Co2AgCu(11-20) surface (#160), film thickness 7.8 Å by vdW-DF-cx -> magnetization M 0.8 Bohr magnetons per atom
Zr4MnRh3(110) surface (#123), film thickness 6.8 Å by HSE06 -> magnetization M 0.3 Bohr magnetons per atom
RhPd4Ni4 (I4/mmm), (110) surface, 22.4 Å film by optPBE-vdW -> magnetization M 0.6 Bohr magnetons per atom
MnCo5 (P4/mmm), (110) surface, 5.2 Å film by PBEsol -> magnetization M 2.1 Bohr magnetons per atom
HfVO4 (P2/c) by PBEsol -> magnetization M 0.2 Bohr magnetons per atom
Hf2Ti2VSe10 (C2/m), sheet, 1 layer by r2SCAN+D3(BJ)-ATM -> magnetization M 0.1 Bohr magnetons per atom
Zr3TiCu2Au6 (I4mm) by PBEsol -> magnetization M 0.1 Bohr magnetons per atom
Fe5Co3PtNi (#99) by r²SCAN -> magnetization M 2.2 Bohr magnetons per atom
Cs2NpBr6 (#225) by PBEsol+SOC -> magnetization M 0.3 Bohr magnetons per atom
Ti6MnP2 (P-62m), (10-10) surface, 5.9 Å film by HSE06 -> magnetization M 0.5 Bohr magnetons per atom
Y4Co4InGa (#83) by HISS (remark: doubtful: it relaxed to a cell whose proportions differ from the given one's by over 8%) -> magnetization M 0.5 Bohr magnetons per atom
Ni3Cu(100) surface (#44), film thickness 7.4 Å by HSE06 -> magnetization M 0.6 Bohr magnetons per atom
Ti2CrCN2 (#71) by r²SCAN -> magnetization M 0.4 Bohr magnetons per atom
MnPdAl2(110) surface (#123), film thickness 6.0 Å by PBEsol -> magnetization M 0.7 Bohr magnetons per atom
InCrO3 (Pnma), (001) surface, 10.3 Å film by HSE06 (remark: not the ground state) -> magnetization M 0.6 Bohr magnetons per atom
Ni7Zn3(010) surface (#12), film thickness 5.4 Å by HISS (remark: doubtful: the cells may be in different spin or electronic states, so their differences needn't come from the stated change) -> magnetization M 0.6 Bohr magnetons per atom
Ti3V2C5, (010) film, thickness ~8 Å, Cr replacing the outermost Ti atoms by HSE06 -> magnetization M 0.3 Bohr magnetons per atom
HfTi3CrN4 (Cm) by PBEsol -> magnetization M 0.0 Bohr magnetons per atom
Fe5Ir (#123) by optB88-vdW -> magnetization M 2.2 Bohr magnetons per atom
FeIr2Ni8(100) surface (#12), film thickness 12.3 Å by HISS (remark: doubtful: the run may have ended in a false, metastable or unconverged electronic or spin state) -> magnetization M 1.2 Bohr magnetons per atom
HoB12 (Fm-3m), (001) surface, 3.7 Å film by PBEsol+U (remark: doubtful: the cell isn't fully relaxed) -> magnetization M 0.3 Bohr magnetons per atom
ZrTiAg, (101) film, thickness ~10 Å, Li replacing the outermost Ag atoms by HSE06 -> magnetization M 0.2 Bohr magnetons per atom
MnAuGa2 (#51) by HSE06 -> magnetization M 0.8 Bohr magnetons per atom
K2AgVSe4(100) surface (#70), film thickness 4.4 Å by HISS -> magnetization M 0.2 Bohr magnetons per atom
RhNi3(111) surface (#221), film thickness 6.2 Å by r2SCAN+rVV10 -> magnetization M 1.0 Bohr magnetons per atom
Zn2VO4(100) surface (#12), film thickness 15.2 Å by HSE06 -> magnetization M 0.1 Bohr magnetons per atom
Cs2CrF6 (Fm-3m) by BLYP -> magnetization M 0.2 Bohr magnetons per atom
MgZn2O3, (10-10) film, around 10 Å thick, {211} surface in the parent cubic setting, substitutional Cu on the outermost Zn sites by PBEsol -> magnetization M 0.1 Bohr magnetons per atom
FeCo2Pt(100) surface (#119), film thickness 5.4 Å by r²SCAN -> magnetization M 1.9 Bohr magnetons per atom
PuBr3 (#63), sheet, 1-layer slab by LDA+U -> magnetization M 1.2 Bohr magnetons per atom
Fe5O8 (#12) by r2SCAN+rVV10 -> magnetization M 1.4 Bohr magnetons per atom
NiWO4(001) surface (#14), film thickness 7.5 Å by PBEsol+U -> magnetization M 0.3 Bohr magnetons per atom